First-principles data

* gaseous La(NH2), name: amidolanthanum: ωB97M-V without VV10//ωB97X-D3(BJ) electric dipole moment 0.08 D
* otherwise H-covered Si(001)-2×1, with its top layer of Ge, reaction Cl* + H* → HCl(g) (recombinative desorption) at neighbouring atoms of two dimers in one row (Ge-Cl and Ge-H), 2.36 nm² cell: rev-vdW-DF2//r2SCAN+rVV10 (remark: not checked against measurements) reaction energy ΔEr to the isolated products 2.24 eV
* gallium phosphide (space group F-43m), substitutional As solute on the P site at a coherent (111) twin boundary, rotation twin, q = 0: r2SCAN (VASP) (remark: not checked against measurements; no larger than its uncertainty) change in the fault energy per 1% of sites (of the P sites, estimated for a dilute random solution) 0.0 mJ/m²
* a-In-Zn-O (cation ratio In:Zn = 1:3), O atom (bonded to 1 In and 3 Zn; 2.95 Å from the defect) at an O vacancy holding one H (charge +1; as H on metal; the missing O was bonded to 1 In and 3 Zn; nearest metals Zn at 1.7 Å, In at 2.1 Å, Zn at 2.2 Å, Zn at 2.5 Å and Zn at 3.1 Å): LAK on r2SCAN geometries (remark: such values missed their lab check; a learned potential made the glass) ¹⁷O NMR quadrupolar coupling parameter C_Q 4.84 MHz
* aqueous oxidation of the Si-Si bond of SiH-Si at a corner of a ten-atom cage cut from silicon and capped with H, as on a (111) face (a cluster model of silicon) by H2O2, 3 additional explicit water molecules, 1 M etchant, single-step oxidation: B3LYP-D4/C-PCM (remark: this method missed its lab check) ΔG(lower → upper point) at T = 25 °C using the barrier-determining pair from ωB97M-V 131.8 kJ mol⁻¹
* hcp Ru (10-13)[1-210] symmetrical tilt grain boundary containing Al, occupying Ru lattice sites, 2.25 solutes per nm²: r2SCAN min. Al-Ru interatomic distance, d_min 2.51 Å, Bader-analysis charge state of the aluminum solute (negative = electrons gained) 2.02 e, segregation-induced normal expansion of the grain boundary, relative to the undecorated boundary 0.00 Å
* alpha-AlF3 (space group R-3c), interstitial Ni: r2SCAN with HSE06 band edges (remark: a lower state may be missing; an unsure finite-size correction; such peaks were too low in GaN) peak photon energy emitted if electron capture by the +2 charge state is radiative 3.45 eV
* zinc-blende gallium arsenide, N_As defect, charge state 0: r2SCAN (remark: such values missed their lab check; one k-point can split like atoms by about 0.3 eV) average change in arsenic 3d binding energy from its perfect-crystal value for 11 atoms 3.9 Å from the defect center (initial-state approximation) 0.00 eV
* Al5Mo (space group R-3c), anti-site disordering, LRO parameter -0.01, ordered = 1, random = 0: r2SCAN on PBEsol geometries (remark: a cell changed shape, which a film might not allow) electronic density of states at the Fermi energy, N(EF) 0.45 states/(eV atom), E − E_perfect per atom 0.173 eV atom⁻¹
* dissociative ionization of gas-phase IrH2F by electron impact to give IrHF⁺ + H + 2e⁻: B2GP-PLYP-D3(BJ)//ωB97X-D3(BJ) (remark: not checked against measurements) thermodynamic threshold (T = 0 K) 12.53 eV
* clean NiSi(010) surface (indexed in Pnma with b as the shortest axis), Cl atom (bonded to Ta, and to Ni of the surface; Cl-Ta 2.39 Å, Cl-surface Ni 2.26 Å) of intact adsorbed TaCl5, surface coverage 0.89 nm⁻²: r2SCAN on r2SCAN+rVV10 geometries (remark: the thin slab distorts; the surface is metastable, as it has a lower form; at best metastable, as a reacted form is lower) Bader charge on Cl in the ground state -0.53 e, net Bader charge of the core-ionized chlorine atom, core-hole charge included -0.02 e, Bader electrons gained by the adsorbate upon core-hole creation (overestimates the charge transfer) 0.72
* gas-phase reaction Al(CH3CH(CH3)O)(CH3)2 + Si(OH)(CH3)(OSiH3)2 → Al(OSi(CH3)(OSiH3)2)(CH3CH(CH3)O)(CH3) + CH4, second reactant: a molecular model of a silanol beside a methyl; surface modeled: a low-k organosilicate: transition-state theory with Eckart tunneling on r2SCAN-D4//ωB97X-D3(BJ) (remark: not checked against measurements; overstated, as the saddle lies below the reactants) log10 k at 100 °C (high-pressure limit, k in cm³ molecule⁻¹ s⁻¹) -11.9, log10 k at 200 °C (high-pressure limit, k in cm³ molecule⁻¹ s⁻¹) -13.3, log10 k at 300 °C (high-pressure limit, k in cm³ molecule⁻¹ s⁻¹) -14.2, log10 k at 400 °C (high-pressure limit, k in cm³ molecule⁻¹ s⁻¹) -14.7
* MgCp2 adsorbed on bare Co(0001), molecular adsorbate, areal density 1.19 nm⁻²: vdW-DF2 (remark: partly dissociated, with a bond stretched by over 18%; at best metastable, as a reacted form is lower in r2SCAN+rVV10) closest bonding distance of adsorbate Mg to surface Co 2.72 Å
* amorphous InGaZnO4, O atom (of a hydroxyl; neighbours Zn at 2.03 Å (which has 4 O), In at 2.19 Å (5 O), Zn at 2.42 Å (5 O); H at 0.977 Å; 0.98 Å from the defect) at interstitial H (charge +1; as a hydroxyl; nearest metals Ga at 2.3 Å, Zn at 2.5 Å, Zn at 2.5 Å, In at 2.6 Å and Zn at 2.7 Å): LAK on r2SCAN geometries (remark: such values missed their lab check; a learned potential made the glass) ¹⁷O NMR quadrupolar coupling parameter C_Q -5.85 MHz, quadrupolar asymmetry parameter ηQ 0.71
* Co(CO)4⁻ formation through loss of neutral SiCl3 in DEA to gaseous Co(SiCl3)(CO)4: r2SCAN-D4//ωB97X-D3(BJ) (remark: not checked against measurements; the double hybrid and the other functionals disagree) thermodynamic threshold (T = 0 K) -0.46 eV
* the gas-phase dissociative ionization e⁻ + GeH3(CF3) → GeH3⁺ + CF3 + 2 e⁻: ωB97M-V//ωB97X-D3(BJ) (remark: not checked against measurements) thermodynamic threshold (T = 0 K) 11.20 eV
* TiN/o-Hf0.5Zr0.5O2/TiN stack in short circuit ((001)-oriented Pca2_1 film, Ti-terminated (111) electrodes), 8 cation planes thick, ordered alloy, rock-salt TiN strained to fit the film, abrupt single-domain model, polarization counted from cubic fluorite, with 1 O added for each outermost cation at its top interface, polarized toward the top interface, planes counted from the interface that the polarization points away from: r2SCAN+rVV10 (remark: not checked against measurements) N(EF) in cation plane 1 0.21 per eV per cation, N(EF) in cation plane 2 0.013 per eV per cation, N(EF) in cation plane 3 0.0020 per eV per cation, N(EF) in cation plane 4 0.00030 per eV per cation, N(EF) in cation plane 5 0.00056 per eV per cation, N(EF) in cation plane 6 0.0055 per eV per cation
* alpha-quartz silica (space group P3221), C_O-Cu_i, charge state +1, total spin 1, approximate point group C1: PBEsol on HSE06 geometries (remark: the ground state is unsure) combined contribution of all carbon atoms to the net spin magnetisation 1.07 electrons, combined contribution of all copper atoms to the net spin magnetisation 0.52 electrons, combined contribution of all oxygen atoms to the net spin magnetisation 0.33 electrons, combined contribution of all silicon atoms to the net spin magnetisation 0.08 electrons
* gaseous BCl2(OPh), name: dichloro(phenoxy)borane: ωB97X-D3(BJ) B partial atomic charge (Hirshfeld) 0.21 e, charge on each chlorine atom by Hirshfeld partitioning -0.08 e, Hirshfeld charge on the phenoxo ligand -0.05 e
* reactant complex of the gas-phase reaction Mo(MeCp)(CO)2(NO) + Si(OH)(NH2)3 → Mo(OSi(NH2)3)(CO)2(NO) + MeCpH, singlet; second reactant: a molecular model of a silanol on nitride; surface modeled: silicon nitride; MeCpH: 1-methylcyclopentadiene: ωB97X-D3(BJ) S − ΣS(free reactants) at 298 K, 1 bar -186.2 J/(mol K), overall charge on the first reactant's atoms by Hirshfeld (stockholder) partitioning 0.06 e
* In-Ga-Zn oxide (amorphous, 2:1:1 metal atomic ratio), O atom (bonded to 2 In and 1 Ga at 1.81 to 2.19 Å), defect-free, melt-quenched sample 7: r2SCAN with semicore states (remark: such values missed their lab check; a learned potential made the glass) ¹⁷O NMR quadrupolar coupling parameter C_Q 4.70 MHz
* intermediate in the aqueous cleavage of the Ga-O bond of [Ga(OH)3-OSi(OH)3]⁻ (a cluster model of a silicate of Ga) by F⁻, 3 further explicit waters, etchant at 1 mol/L, a path on which the metal first binds the new group; at this point: with the bond whole and a new group other than water on the metal: ωB97M-V/SMD//B3LYP-D4 (remark: continuum solvation is poor at so high a charge) WBI(Ga–O_leaving) 0.51, q_IAO(central Ga) 1.28 e, leaving-oxygen IAO charge -1.02 e, new-bond Ga–F Wiberg index 0.34
* Cl atom transfer from adsorbed Si2Cl6 to the Si-terminated TaSi2(10-12) surface, leaving SiCl2SiCl3*: harmonic transition-state theory on r2SCAN+rVV10//rev-vdW-DF2 (remark: the same calculation in rev-vdW-DF2 missed its lab check on barriers) log10 of the forward rate constant in s⁻¹ at 200 °C 7.8, log10 of the forward rate constant in s⁻¹ at 300 °C 8.5, log10 of the forward rate constant in s⁻¹ at 400 °C 9.1, common logarithm of the rate constant of the back reaction in s⁻¹ per site, at 300 °C and unit coverages -2.3, log10 of the reactive sticking probability at 300 °C -4.2
* gas-phase dissociative electron attachment e⁻ + AlMe2(SH) → AlMe(SH) + CH3⁻: r2SCAN-D4//ωB97X-D3(BJ) (remark: not checked against measurements) thermodynamic threshold (T = 0 K) 3.36 eV
* Ti on B's site in free-standing monolayer h-BN: r2SCAN+rVV10 (remark: such values missed their lab check) trap level Et − Ev (+1/0) 1.13 eV, (+1/0) transition level referenced to vacuum -4.91 eV
* one Zr atom on defect-free freestanding single-layer 1H-MoSe2: r2SCAN+rVV10 (remark: not checked against measurements; a trap on the path costs more to leave; assumes that the spin changes freely) penetration barrier through the sheet from the landing site 0.41 eV
* Mo(110) (clean surface), surface Mo atom (bonded to 10 Mo, and to F of the adsorbate; level with the adsorbate-free surface's top heavy atom; one of 4 alike) beside intact adsorbed MoF6, surface coverage 0.89 nm⁻²: r2SCAN+rVV10 (remark: at best metastable, as a reacted form is lower) d_min(Mo–Mo) 2.64 Å, largest bonded Mo–Mo distance 3.30 Å, Mo–F(ads) bond length 2.23 Å
* the gas-phase dissociative electron attachment e⁻ + MoOCl(OEt) → MoOCl⁻ + OEt: r2SCAN-D4//ωB97X-D3(BJ) (remark: not checked against measurements; a ground state's spin is unsure; a structure keeps a stray imaginary mode) thermodynamic threshold (T = 0 K) 2.75 eV
* bare W(110) slab, 2,2,6,6-tetramethyl-3,5-heptanedione (enol) adsorbed, 1.48 nm² periodic slab model: RPBE//r2SCAN+rVV10 (remark: not checked against measurements) adsorption energy of the intact molecule, negative when bound 0.13 eV
* bare Mo(110) versus amorphous Si3N4 with 4.3 NH2 and 4.3 NH per nm², initial uptake of bis(tert-butylimido)bis(dimethylamido)molybdenum after the inhibitor butanal (100 Pa; a layer with a one-molecule gap in each cell wherever it stays), precursor at 10 Pa: transition-state theory on rev-vdW-DF2//r2SCAN+rVV10 (no better than guessing on published processes) (remark: this method missed its lab check on sticking probabilities; first steps on ideal surfaces, not a film's selectivity; one patch of a glass that a learned potential made; the slab has a lower form; this approach missed its lab check on selectivity; uptake on Mo(110) may be too low) log10 of the uptake rate ratio of Mo(110) to Si3N4 at 150 °C -60.3, log10 of the uptake rate ratio of Mo(110) to Si3N4 at 250 °C -49.2, log10 of the uptake rate ratio of Mo(110) to Si3N4 at 350 °C -41.7
* Cu(111) + 1.5 I/nm² (adsorbed on the bare surface), reaction I(g) → I(surface), in-plane supercell area: 0.66 nm2: r2SCAN+rVV10 (remark: this method missed its lab check) coverage-averaged reaction energy, 0 → this coverage -3.10 eV
* cyclo[CH2CH2CH2CHCH] surface species on iridium (211): detailed balance with unit sticking on optB88-vdW//rev-vdW-DF2 (remark: the same calculation in rev-vdW-DF2 missed its lab check on binding energies) log10 of the rate constant for desorption in s⁻¹ at 200 °C -4.6, log10 of the rate constant for desorption in s⁻¹ at 300 °C -0.7, log10 of the rate constant for desorption in s⁻¹ at 400 °C 2.0